Within r2SCAN+rVV10, CsAgP2S6 in C2 is found to have a density ρ of 3.25 g/cc, an E_hull (compound itself excluded from the hull) of 4 meV per atom and an atomization energy per atom of 3.49 eV/atom. tetragonal MnMgKSb₂ in I-4m2, tetragonal was studied in r²SCAN, where its density ρ equals 4.12 g/cc, its E_hull (compound itself excluded from the hull) equals 68 meV per atom, its atomization energy per atom equals 2.65 eV/atom and its electronic density of states at the Fermi level N(EF) equals 0.25 per eV per atom. pyrite-type lead dioxide was studied in r²SCAN, where its density ρ equals 10.28 g/cc, its E_hull (compound itself excluded from the hull) equals 35 meV per atom, its atomization energy per atom equals 3.76 eV/atom and its electronic density of states at the Fermi level N(EF) equals 0.04 per eV per atom. As measured, PbO2 (P42/mnm) has a density of 9640 kg/m³ (298 K) and a cohesive energy of 970.7 kJ/mol (298.15 K, atomisation enthalpy at 298 K). Within r²SCAN, tetragonal Cu₂BaAs₂ in I4/mmm, tetragonal is found to have a density ρ of 6.61 g/cc, an E_hull (compound itself excluded from the hull) of 7 meV per atom, an atomization energy per atom of 3.73 eV/atom and an electronic density of states at the Fermi level N(EF) of 0.48 per eV per atom. Within r2SCAN+U, orthorhombic WKF₆ in Immm, orthorhombic is found to have a density ρ of 2.99 g/cc and an E_hull (compound itself excluded from the hull) of 19 meV per atom. Within GGA-PBE, hexagonal GaCoCe in P-62m, hexagonal is found to have a density ρ of 8.32 g/cc, an E_hull (compound itself excluded from the hull) of 66 meV per atom, an atomization energy per atom of 4.50 eV/atom and an electronic density of states at the Fermi level N(EF) of 1.19 per eV per atom. monoclinic HgCsSbTe₃ in Cc, monoclinic was studied in r2SCAN+rVV10, where its density ρ equals 6.34 g/cc, its E_hull (compound itself excluded from the hull) equals -15 meV per atom and its atomization energy per atom equals 2.48 eV/atom. monoclinic strontium bromide iodide in P2₁/c, monoclinic was studied in r2SCAN+rVV10, where its density ρ equals 4.52 g/cc, its E_hull (compound itself excluded from the hull) equals 22 meV per atom and its atomization energy per atom equals 3.82 eV/atom.